DFT results

PBEsol predicts that trigonal InB2N3 in P3m1 has a minimum optical phonon frequency ω_min at the Γ point (imaginary modes negative) of 61.99 cm⁻¹. PBEsol gives rhombohedral RbGeI3 a minimum optical phonon frequency ω_min at the Γ point (imaginary modes negative) of 21.00 cm⁻¹. MACE-MPA-0 (machine-learned potential) gives CoNiCu in I4mm a minimum optical phonon frequency ω_min at the Γ point (imaginary modes negative) of 148.0 cm⁻¹. PBE gives tetragonal TiZrN2 in P4/mmm ([001] axis strained uniaxially by -0.5%) a minimum optical phonon frequency ω_min at the Γ point (imaginary modes negative) of 219.5 cm⁻¹. PET-OMat-S (machine-learned potential) gives rhombohedral ZrHf2Ge2O10 in R3m a minimum optical phonon frequency ω_min at the Γ point (imaginary modes negative) of -55.01 cm⁻¹. MACE-MPA-0 (machine-learned potential) predicts that hcp Ni in P63/mmc ([1-100] axis strained uniaxially by -0.8%) has a minimum optical phonon frequency ω_min at the Γ point (imaginary modes negative) of 133.3 cm⁻¹. Experimentally, unstrained BN (zincblende, F-43m) has an electronic permittivity of 4.5. PBE predicts that cubic BN in F-43m (+1% biaxial strain parallel to (001)) has a minimum optical phonon frequency ω_min at the Γ point (imaginary modes negative) of 1003 cm⁻¹ and an average high-frequency dielectric constant of 4.624. r2SCAN predicts that orthorhombic Ga2YN3 in Cmcm has a minimum optical phonon frequency ω_min at the Γ point (imaginary modes negative) of -293.3 cm⁻¹. PET-OMAD-S+D3(BJ) (machine-learned potential) predicts that O1-NiO2 in P-3m1 (+0.75% biaxial strain in the (0001) plane) has a minimum optical phonon frequency ω_min at the Γ point (imaginary modes negative) of 475.2 cm⁻¹. SevenNet-0 (machine-learned potential) predicts that hexagonal TaHfN2 in P-6m2 (under an applied pressure of 8 GPa) has a minimum optical phonon frequency ω_min at the Γ point (imaginary modes negative) of 105.7 cm⁻¹. GFN1-xTB (tight binding) predicts that In3PAs2 in I-4m2 has a minimum optical phonon frequency ω_min at the Γ point (imaginary modes negative) of 23.70 cm⁻¹. When unstrained Si3N4 (amorphous) is measured, the electronic permittivity is 4.2 and the refractive index is 2.05. PBEsol gives willemite-II Si3N4 (-3% biaxial strain parallel to (110)) a minimum optical phonon frequency ω_min at the Γ point (imaginary modes negative) of 263.0 cm⁻¹, an average high-frequency dielectric constant of 4.696 and a static refractive index n(0) averaged over directions of 2.167. MACE-MPA-0 (machine-learned potential) predicts that tetragonal TiNbSr2O6 in P4/mmm has a minimum optical phonon frequency ω_min at the Γ point (imaginary modes negative) of 72.71 cm⁻¹. r2SCAN predicts that tetragonal InAl3 in I4/mmm has a minimum optical phonon frequency ω_min at the Γ point (imaginary modes negative) of 132.8 cm⁻¹. Vashishta (force field) predicts that zinc-blende InP (-1.5% biaxial strain parallel to (001)) has a minimum optical phonon frequency ω_min at the Γ point (imaginary modes negative) of 329.5 cm⁻¹. PET-OMat-S (machine-learned potential) gives HgZnTe2 in P3m1 (+1% uniaxial strain along [0001]) a minimum optical phonon frequency ω_min at the Γ point (imaginary modes negative) of 28.66 cm⁻¹. r2SCAN gives cubic Al2Rh in Fm-3m a minimum optical phonon frequency ω_min at the Γ point (imaginary modes negative) of 253.2 cm⁻¹. r²SCAN+rVV10 predicts that trigonal SnTiS4 in P-3m1 has a minimum optical phonon frequency ω_min at the Γ point (imaginary modes negative) of 30.22 cm⁻¹. PBE gives tetragonal AlIn2ScN4 in P4mm a minimum optical phonon frequency ω_min at the Γ point (imaginary modes negative) of -187.2 cm⁻¹. MACE-MPA-0 (machine-learned potential) gives CoRh2CuAl8 in Cmmm a minimum optical phonon frequency ω_min at the Γ point (imaginary modes negative) of -59.65 cm⁻¹. MACE-MPA-0 (machine-learned potential) gives monoclinic Zn3As2O8 in C2/c a minimum optical phonon frequency ω_min at the Γ point (imaginary modes negative) of 32.92 cm⁻¹. LDA predicts that tetragonal Ga4PNSb2 in I-4 has a minimum optical phonon frequency ω_min at the Γ point (imaginary modes negative) of 73.42 cm⁻¹. MACE-MPA-0 (machine-learned potential) gives orthorhombic ZnSn3O4 in Cmmm a minimum optical phonon frequency ω_min at the Γ point (imaginary modes negative) of -259.3 cm⁻¹. PBEsol gives hexagonal HfSiC2 in P63mc a minimum optical phonon frequency ω_min at the Γ point (imaginary modes negative) of 45.44 cm⁻¹.